Within r2SCAN, SrRhCd (space group P21/c) is found to have a K0 of 59 GPa.